DFT results

optB88-vdW run on Ba3MgO (Pm-3m), -2% biaxial strain in the (001) plane finished: mean density of states in a window of roughly ±0.2 eV centred on EF = 0.944 states/eV per atom, strain energy per atom = 2.687 meV/atom, mean in-plane stress σ∥ (positive = tensile) = -0.673 GPa
HSE12s run on TaAlB4 (P6/mmm) finished: bulk modulus = 245 GPa
r²SCAN run on RbNaGe2H6 (Pm) finished: E_f = -0.12 eV atom⁻¹
LDA run on GeIn2MgN4 (I-42m), -1.5% biaxial strain in the (100) plane finished: strain energy per atom = 3.729 meV/atom, mean in-plane stress σ∥ (positive = tensile) = -2.923 GPa